Calculated properties

* reaction NH3* → NH2* + H* on Ru(0001) precovered with 1.3 chd per nm², 1.59 nm² cell, chd: 1,3-cyclohexadiene: r²SCAN+rVV10//rev-vdW-DF2 (remark: not checked against measurements; the search may have missed a lower arrangement of the layer) reaction energy (each species adsorbed separately) -0.27 eV
* pristine Mo(110), reaction Mo(CO)6 → Mo(CO)5* + CO* at a full inhibitor layer of hexanethiol (bound by HexSH → C6H13* + S* + ½ H2; 2.6 per nm²), A = 1.54 nm² per cell: r²SCAN+rVV10 (remark: not checked against measurements; other bonds change too; the inhibitors move aside, over an unknown barrier) reaction energy (from the separated reactants to the adsorbed products) -1.51 eV